DFT results

Calculations on an arsenic-for-selenium substitution (As(Se)) in a sheet of SnSSe (14.3% As) with HSE06 hybrid DFT (remark: doubtful: the k-mesh, or the interpolation on it, may be too coarse) yield a vacuum work function of 6.21 eV.

Calculations on a (0001)-oriented surface of dhcp aluminum (16.5 Å film) with DFT-LDA yield a vacuum work function of 4.43 eV. In experiments on Al (phase not stated), the work function is 4.2 eV (mean of literature values).

Calculations on a (101̄0)-oriented surface of NiAs-type chromium antimonide (6.8 Å film) with r2SCAN+rVV10 yield a vacuum work function of 5.07 eV.

Calculations on a (110)-oriented surface of fcc ruthenium (8.0 Å film) with optB86b-vdW yield a vacuum work function of 4.50 eV. As measured, Ru (hcp, P63/mmc) has a work function of 4.71 eV (298 K).

With DFT (PBEsol), we obtain for the (010) surface of orthorhombic PtSi [Pnma] (7.2 Å film) a vacuum work function of 4.94 eV. In experiments on PtSi (Pnma), the work function is 4.97 eV.

Calculations on the (10-10) surface of Ba4HgCdSn2 [R-3m] (8.7 Å film) with DFT (PBEsol) yield a vacuum work function of 2.81 eV.

Calculations on a (100)-oriented surface of epsilon-SnCu₃ [Pmmn] (6.4 Å film) with DFT (PBE) yield a vacuum work function of 4.41 eV.

With DFT (PBE), we obtain for the (11-20) surface of Ga2SbBi [R3m] (6.7 Å film) a vacuum work function of 4.33 eV.

With r2SCAN meta-GGA, we obtain for the (001) surface of Te [Pm-3m] (9.6 Å film) a vacuum work function of 4.48 eV. When Te (P3121) is measured, the work function is 4.7 eV (contact potential).

Calculations on a (100)-oriented surface of ordered Sn₀.₅Si₀.₅ [Pmma] (8.6 Å film, hydrogen-capped) with DFT (PBE) yield a vacuum work function of 4.08 eV.

Calculations on a (110)-oriented surface of bcc niobium (13.8 Å film) with DFT-LDA yield a vacuum work function of 4.77 eV. In experiments on it, the work function is 4.33 eV ((110) face, photoelectric).

Calculations on a (001)-oriented surface of CrB-type nickel monoboride (7.5 Å film) with DFT (PBEsol) yield a vacuum work function of 5.28 eV.

Calculations on a (100)-oriented surface of ordered W₀.₅Mo₀.₅ [Cmmm] (7.9 Å film) with DFT-LDA yield a vacuum work function of 3.84 eV.

With r2SCAN meta-GGA, we obtain for a (100)-oriented surface of tungsten digermanide [I4/mmm] (5.0 Å film) a vacuum work function of 4.82 eV.

With DFT-LDA, we obtain for the neutral selenium vacancy (V(Se)) (site 3 of 4) in a sheet of GeSb₂Se₄ (28-atom cell) (remark: doubtful) a vacuum work function of 4.83 eV.

Calculations on a film, in (100) orientation, of IrTiO₄ (about 10 Å thick ({110} on the underlying tetragonal axes)) with DFT-LDA yield a vacuum work function of 6.16 eV.

Calculations on a (101)-oriented surface of NiCoSi₄ [P4/mmm] (6.2 Å film) with DFT-LDA yield a vacuum work function of 5.10 eV.

With RPBE, we obtain for a (100)-oriented surface of InNiAg [I4mm] (9.4 Å film) a vacuum work function of 4.06 eV.

With optB86b-vdW, we obtain for a (100)-oriented surface of ordered Zr₀.₅Ti₀.₅Si [P2₁/m] (15.4 Å film) a vacuum work function of 3.73 eV.

Calculations on a (110)-oriented surface of ordered Mg₀.₅Hg₀.₅S [P4/mmm] (10.9 Å film) with r2SCAN meta-GGA yield a vacuum work function of 5.02 eV.

With DFT (PBEsol), we obtain for a (0001)-oriented surface of Pb₂W [P6₂22] (10.1 Å film) a vacuum work function of 4.26 eV.

With DFT (PBE), we obtain for the (10-10) surface of ZnGeN2 [R-3m] (5.2 Å film) a vacuum work function of 5.28 eV.

Calculations on a film, in (111) orientation, of silver (about 12 Å thick, with Au for the outermost Ag) with DFT (PBEsol) yield a vacuum work function of 5.09 eV.

With DFT (PBEsol), we obtain for the (110) surface of RuCoNiAl [F-43m] (4.1 Å film) a vacuum work function of 4.72 eV.